Calculated properties

1. trigonal ordered Ge$_{0.75}$Sn$_{0.25}$ (P$\bar{3}$m1, trigonal), (0001)-plane biaxial strain: -1.6%: SevenNet-l3i5 (machine-learned potential) (remark: without LO-TO splitting) maximum zone-center phonon frequency (no LO-TO splitting) 222 cm-1
2. trigonal Sb$_{3}$AlB$_{2}$P$_{6}$ (P31m, trigonal): PET-MAD-S 1.6 (machine-learned potential) (remark: without LO-TO splitting) maximum zone-center phonon frequency (no LO-TO splitting) 608 cm-1
3. rhombohedral ordered Hf$_{0.6}$Zr$_{0.4}$N (R$\bar{3}$m, rhombohedral): MACE-MPA-0 (machine-learned potential) (remark: without LO-TO splitting) maximum zone-center phonon frequency (no LO-TO splitting) 476 cm-1
4. rhombohedral ordered Ge$_{0.125}$Si$_{0.875}$ (R3m, rhombohedral), lattice fixed to that of SnSi$_{7}$: PET-OMat-S (machine-learned potential) (remark: without LO-TO splitting) maximum zone-center phonon frequency (no LO-TO splitting) 469 cm-1
5. L21 VFe$_{2}$Al, (110)-plane biaxial strain: -2%: PBE (remark: without LO-TO splitting) maximum zone-center phonon frequency (no LO-TO splitting) 403 cm-1
6. monoclinic In$_{4}$GaP$_{3}$Sb$_{2}$ (Cm, monoclinic): PET-OMat-S+D3(BJ) (machine-learned potential) (remark: without LO-TO splitting) maximum zone-center phonon frequency (no LO-TO splitting) 333 cm-1
7. Nb2TiRe (P2/m): PBEsol (remark: without LO-TO splitting) maximum zone-center phonon frequency (no LO-TO splitting) 257 cm-1
8. cubic perovskite CsMgF$_{3}$, lattice fixed to that of RbMgF$_{3}$: PBE (remark: without LO-TO splitting) maximum zone-center phonon frequency (no LO-TO splitting) 361 cm-1
9. cubic Mo-Os-Al compound MoOs$_{2}$Al (Fm$\bar{3}$m, cubic): PBE (remark: without LO-TO splitting) maximum zone-center phonon frequency (no LO-TO splitting) 312 cm-1
10. As$_{2}$O$_{3}$, 2D form: PBEsol (remark: without LO-TO splitting) maximum zone-center phonon frequency (no LO-TO splitting) 814 cm-1
11. cubic ordered GaAs$_{0.25}$P$_{0.75}$ (P$\bar{4}$3m, cubic): PBE (remark: without LO-TO splitting) maximum zone-center phonon frequency (no LO-TO splitting) 338 cm-1
12. trigonal vanadium molybdenum selenide (VMoSe$_{2}$) (P$\bar{3}$m1, trigonal): MACE-MPA-0 (machine-learned potential) (remark: without LO-TO splitting) maximum zone-center phonon frequency (no LO-TO splitting) 216 cm-1
13. ScAl2N3 (P63mc), +1.12% shear strain between [1-100] and [11-20]: r2SCAN (remark: without LO-TO splitting) maximum zone-center phonon frequency (no LO-TO splitting) 840 cm-1
14. lead selenide (PbSe), 2D form: rSCAN (remark: without LO-TO splitting) maximum zone-center phonon frequency (no LO-TO splitting) 201 cm-1
15. monoclinic HfO$_{2}$ (P2$_{1}$/c, monoclinic), at 6 GPa: PBEsol (remark: without LO-TO splitting) maximum zone-center phonon frequency (no LO-TO splitting) 779 cm-1 [observed: HfO2 (monoclinic, P21/c) at ambient pressure: highest zone-centre phonon 774 cm⁻¹ (highest Raman-active mode, Raman spectroscopy)]
16. hexagonal tantalum carbide (TaC) (P6$_{3}$/mmc, hexagonal): r2SCAN (remark: without LO-TO splitting) maximum zone-center phonon frequency (no LO-TO splitting) 708 cm-1